Simulation summary

According to r2SCAN+rVV10, the band of the twist of SiH2 bonded to C and Ge (mixed with the rock of CH3 bonded to Si; one mode per cell) at the reacting site after the step SiH3CH3(g) → SiH2CH3* + H* (at the two atoms of one dimer (bare Si and bare Ge)) on clean 2×1-reconstructed Si(001) surface (2.4 nm² per periodic cell) (remark: the product may have lower forms) has a harmonic vibrational frequency of 602 1/cm and an ω_harm (D in place of H) of 432 1/cm.
At the r2SCAN+rVV10 level, the band of the O-H stretch of weakly hydrogen-bonded OH bonded to Si (the lower in wavenumber of 2 such; one mode per cell) at the reacting site after the step Hf-O-H* + HfCl4 → Hf-O-HfCl3* + HCl (earlier: HfCl4 binds at O-H and loses Cl as HCl, then H2O replaces the grafted group's Cl with OH, releasing HCl (three times)) on SiO2(101) (α-cristobalite, 4.9 single silanols/nm²) (1.6 nm² per periodic cell) (remark: such values missed their lab check in r2SCAN+rVV10; the product may have lower forms) shows a harmonic vibrational frequency of 3641 1/cm and an ω_harm (D in place of H) of 2652 1/cm.
At the RPBE at r2SCAN's lattice level, N on O's site next to Sc on Hf's site in monoclinic HfO2 in P21/c (charge +1, at a 3-fold site of O, C1 symmetry, local vibrational mode: the only one, mainly a stretch of O-N) (remark: its lab check passed, but had no case like this) shows a harmonic frequency of 953 1/cm.
According to r2SCAN+rVV10, the band of the rock of CH3 bonded to N (mixed with the rock of CH3 bonded to C; the lower in wavenumber of 2 such; 5 modes per cell) at the reacting site after the step N-H* + Hf(NEtMe)4 → N-Hf(NEtMe)3* + HNEtMe on β-Si3N4(0001) with 6.0 NH2/nm² and 6.0 NH/nm² (1.5 nm² per periodic cell) (remark: such values missed their lab check in r2SCAN+rVV10; the product may have lower forms) has an intensity-weighted band centre (harmonic) of 1114 1/cm and an ω_harm (D in place of H) of 880 1/cm.